Computed values

GFN1-xTB (tight binding) run on Ge5Si4C (space group Imm2, orthorhombic), +3% biaxial strain in (001), no Poisson relaxation finished: calculated bandgap = 0.0 eV